AlHgCl4 [P-1] | r2SCAN+rVV10 | energy separation between the two highest valence bands: 0.57 eV
BiY3Tl4S8 [R-3m] | r2SCAN+rVV10 | energy separation between the two highest valence bands: 0.82 eV
LaB2O4Br [P-1] | r²SCAN | energy separation between the two highest valence bands: 0.61 eV
SmPm2Li3S6 [C2/m] | r²SCAN | energy separation between the two highest valence bands: 0.15 eV
CuTmS2 [Pnma] | r²SCAN | energy separation between the two highest valence bands: 0.01 eV
AlAuTi [F-43m] | r²SCAN | energy separation between the two highest valence bands: 0.00 eV
Sn3SrCs4Se9 [R3] | r2SCAN+rVV10 | energy separation between the two highest valence bands: 0.05 eV
melilite-type Be2Pr2GeO7 | r²SCAN | energy separation between the two highest valence bands: 0.00 eV
LiPTeO5 [P-1] | r²SCAN | energy separation between the two highest valence bands: 0.35 eV
PbKAs [P63mc] | r2SCAN+rVV10 | energy separation between the two highest valence bands: 0.57 eV
RaTcH9 [P63/mmc] | r²SCAN | energy separation between the two highest valence bands: 0.00 eV
KFrBr2 [R-3m] | r2SCAN+rVV10 | energy separation between the two highest valence bands: 0.00 eV
NiK2Te2 [Immm] | r2SCAN+rVV10 | energy separation between the two highest valence bands: 0.10 eV
MgBi4Te7 [P-3m1] | r2SCAN+rVV10 | energy separation between the two highest valence bands: 0.05 eV
NdLi2K5F10 [Pnma] | r²SCAN | energy separation between the two highest valence bands: 0.00 eV
RbTlSiTe2S [C2/m] | r2SCAN+rVV10 | energy separation between the two highest valence bands: 0.00 eV
CsSbO3 [R-3] | r²SCAN | energy separation between the two highest valence bands: 0.00 eV
InCsCl4 [I41/a] | r2SCAN+rVV10 | energy separation between the two highest valence bands: 0.00 eV
Li8OBr3Cl3 [R-3m] | r²SCAN | energy separation between the two highest valence bands: 0.00 eV
Cs2N2S [C2/c] | r2SCAN+rVV10 | energy separation between the two highest valence bands: 0.00 eV
C12H20S6 [I41/a] | r2SCAN+rVV10 | energy separation between the two highest valence bands: 0.00 eV
baddeleyite-type TiO2 [P21/c] | r²SCAN | energy separation between the two highest valence bands: 0.01 eV
PaTeClO6 [Imma] | r²SCAN | energy separation between the two highest valence bands: 0.09 eV
C12H17BO4S [P-1] | r2SCAN+rVV10 | energy separation between the two highest valence bands: 0.00 eV
AuHI [Fmmm] | r2SCAN+rVV10 | energy separation between the two highest valence bands: 0.71 eV
AlMg2AgS4 [I-42m] | r²SCAN | energy separation between the two highest valence bands: 0.43 eV
ScOF [P41212] | r²SCAN | energy separation between the two highest valence bands: 0.23 eV
Na4(BrO3)(ClO3)3 [R3] | r²SCAN | energy separation between the two highest valence bands: 0.01 eV
InNbTe2O8 [Pca21] | r²SCAN | energy separation between the two highest valence bands: 0.35 eV
C7H4FO5PZn2 [P21/c] | r2SCAN+rVV10 | energy separation between the two highest valence bands: 0.00 eV
Rb3K2AgF6 [C2/m] | r²SCAN | energy separation between the two highest valence bands: 0.00 eV
C18H24K2O8S2 [P-1] | r2SCAN+rVV10 | energy separation between the two highest valence bands: 0.19 eV